When an ordered monolayer of the thiol C2H6S (R-SH → RS* + ½ H2, R = ethyl) on bare (110)-oriented RuAl surface is calculated with rev-vdW-DF2 (remark: not checked against measurements; r2SCAN+rVV10's magnetism here may be an artefact; a small difference, which magnifies errors), the incremental reaction energy per added molecule (3.19 → 3.99 nm⁻², negative if exothermic) is -2.6 eV and the incremental reaction energy per added molecule (3.99 → 5.32 nm⁻², negative if exothermic) is -1.7 eV.
We ran r²SCAN on an O vacancy near the interface in ZrO2/SiO2/Si(001) (4.7 Å into the amorphous ZrO2 from interface 3, the second interface of SiO2 with ZrO2, at a site bonded to 3 Zr) (remark: one site in one model; a metastable level in HSE06; the glass itself may hold the carrier; the same calculation in HSE06 missed its lab check) and found that its E(+1/0) − EV, with EV of Si is 0.32 eV.
We ran PBEsol on KTaO3 with the perovskite structure ((110) film at +2% biaxial strain, space group Cmm2, pseudocubic axes a ≤ b, single domain at 0 K and fixed strain) (remark: the same calculation in r2SCAN+rVV10 missed its lab check; the cell is polar, so this may be a frozen ferroelectric's response; the soft mode is very sensitive to the pseudopotentials) and found that its smallest principal value of the zero-frequency dielectric tensor is 35.1, its middle principal value of the diagonalised static permittivity tensor is 194 and its static dielectric constant εs (largest principal component) is 315.
When the band of the Si-O stretch of OH bonded to Si (mixed with the bend of OH bonded to Si; motion of the slab's own bonds; the lower in wavenumber of 2 such; one mode per cell) at the reacting site before the step O-MoCl4* + H2O → O-MoCl3(OH)* + HCl (earlier: MoCl5 binds at O-H and loses Cl as HCl) on OH-terminated α-cristobalite SiO2(101) with 4.9 single Si-OH groups per nm² (1.6 nm² cell) is calculated with r²SCAN+rVV10 (remark: not checked against measurements), the out-of-plane IR intensity per cell is 25 km/mol.